{"compound": "V2CdMnO7", "space_group": "C2", "method": "r2SCANh", "remark": "not the ground state", "largest spin moment on one atom [μB]": 3.835}
{"compound": "ZrTiNbN3", "space_group": "Imm2", "system": "neutral Zr-on-Ti antisite, 30-atom cell, from the pure elements", "method": "MACE-MPA-0 (machine-learned potential)", "formation energy [eV]": -0.01}
{"compound": "Bi2AlGa", "space_group": "P3m1", "method": "GGA-PBEsol", "remark": "without LO-TO splitting", "highest zone-center phonon frequency [cm⁻¹]": 286}
{"compound": "CdMg4S5", "space_group": "I-4m2", "method": "PET-OMAD-S+D3(BJ) (machine-learned potential)", "formation energy [eV per atom]": -1.33}
{"compound": "α-GeTe", "system": "neutral V_Te, +1% biaxial strain in the (0001) plane, 32-atom supercell", "method": "GGA-PBEsol", "mean outward shift of the defect site's first shell of neighbours [Å]": -0.204, "largest shift of a host atom [Å]": 0.692}
{"compound": "Al2InSc3N6", "space_group": "C2/m", "method": "r2SCAN0", "calculated band gap [eV]": 3.53}
{"compound": "GaMn", "system": "thin (110)-oriented layer, thickness ≈ 9 Å, indexed as {100} in the underlying cubic cell", "method": "WC", "calculated band gap [eV]": 0.00}
{"compound": "Pd", "system": "neutral H_i, 27 atoms per supercell", "method": "LDA", "remark": "doubtful", "density of states within about 0.4 eV of the Fermi level [states/eV per atom]": 1.543}